CHGNet 0.3.0+D3(BJ) (machine-learned potential) predicts that tetragonal Bi2OS2 (P4/nmm, no. 129) (at 4 GPa) has a cell volume per atom of 20 A^3/atom.
DFT-PBEsol gives monoclinic W2Zr2N3 (C2/m, no. 12) (uniaxial strain ε = +1.6% along [100]) a cell volume per atom of 12 A^3/atom.
PET-OMat-S (machine-learned potential) predicts that MnFe3Co2Ni4 (Pmm2) has a cell volume per atom of 11 A^3/atom.
DFT-r2SCAN gives tetragonal CuNb7 (I4/mmm, no. 139) a cell volume per atom of 17 A^3/atom.
DFT-HSE06 gives SrCaSnPbTe4 (P2/m) a cell volume per atom of 35 A^3/atom.
DFT (LDA) predicts that orthorhombic SnHgSeTe (Amm2, no. 38) has a cell volume per atom of 27 A^3/atom.
DFT-PBEsol predicts that cubic TaNiSr2O6 (Fm-3m, no. 225) (spin-paired calculation) has a cell volume per atom of 12 A^3/atom.
EAM (force field) gives hexagonal CuPtCo4 (P-6, no. 174) a cell volume per atom of 12 A^3/atom.
DFT-PBEsol predicts that rhombohedral TiCr2MnSe6 (R3, no. 146) has a cell volume per atom of 19 A^3/atom.
MACE-MPA-0 (machine-learned potential) gives monoclinic Nb2CrHfC4 (C2/m, no. 12) a cell volume per atom of 11 A^3/atom.
DFT-r2SCAN predicts that hexagonal CdPbSe2 (P6_3mc, no. 186) has a cell volume per atom of 31 A^3/atom.
DFT-r2SCAN predicts that rhombohedral MoTe2F (R-3m, no. 166) (remark: doubtful: a missing or small moment may come from starting with too little spin, or none) has a cell volume per atom of 23 A^3/atom.